Calculated properties

vdW-DF-cx predicts that the (100) surface of zhangpeishanite (BaFCl) (film 8.9 angstroms in thickness) has an electron affinity of 0.4 eV.

HSE06@PBE predicts that the (11-20) surface of In2AlP2As in P3m1 (8.3 Å film) has an electron affinity of 3.7 eV.

PBE gives C_N in Ti2InN MAX phase (1 out of 8) a DOS within ~0.4 eV of EF of 0.494 states/eV per atom.

HSE06@PBE predicts that In2GaP3 in Imm2 has a computed band-gap energy of 1.8 eV.

PW91 predicts that the (100) surface of CoPtSi2 in Pmn2_1, orthorhombic (film 6.8 angstroms in thickness) (remark: doubtful: it includes the strain energy of another functional's geometry) has a surface energy of 2.0 J m⁻².

PET-OMat-S (machine-learned potential) predicts that Ru5Rh2 in C2/m has a shear modulus (VRH average) of 170.8 GPa, a Young's modulus E in the Hill approximation of 426.1 GPa, a ν_VRH of 0.247, a longitudinal acoustic velocity (polycrystalline average) of 6.467 km s⁻¹, a S-wave velocity of the polycrystalline material of 3.747 km s⁻¹ and an elastic Debye temperature θD of 515.3 K.

PBEsol predicts that neutral V_Ag in AgSe in F-43m, cubic (32 atoms per supercell) has a DOS within ~0.4 eV of EF of 0.819 states/eV per atom.

r2SCAN predicts that the (10-10) surface of VMoN2 in P-3m1, trigonal (film 4.8 angstroms in thickness) has a work function of 4.6 eV.